{"compound": "Cu3Fe3Ga2Se8", "space_group": "P-4, no. 81", "method": "r2SCAN", "ΔH_f [eV/atom]": -0.4}
{"compound": "barium cuprate (BaCuO2)", "space_group": "P42/mmc, no. 131", "method": "r2SCANh", "ΔH_f [eV/atom]": -1.8}